Calculated properties

According to PET-OMat-S (machine-learned potential), FeZn₅ (No. 65) has a bulk modulus of 96 GPa.